Calculated properties

| crystal | method | remark | standard deviation over sites of the reaction energy per H of filling the vacancy from H2 gas (charge 0 when empty and +1 when filled, Fermi level at the conduction band minimum) [eV] | standard deviation over sites of the reaction energy per H of filling the vacancy from H2 gas (charge +2 when empty and +1 when filled, Fermi level at the conduction band minimum) [eV] |
|---|---|---|---|---|
| single hydrogen atom at an oxygen vacancy site in amorphous Ga-Sn-Zn oxide, cation ratio Ga:Sn:Zn = 1:2:4 | r2SCAN | a learned potential made the glass; not checked against measurements | 0.27 | 0.34 |
| V_O+H complex in a-InMgO with In:Mg = 5:1 | HSE06 (relaxed in HSE06) | a learned potential made the glass; not checked against measurements | 0.22 | 0.46 |